Calculations on SnCl2O3S2 (P3121) with r2SCAN+D3(BJ) yield a m_e* of 1.02 m₀.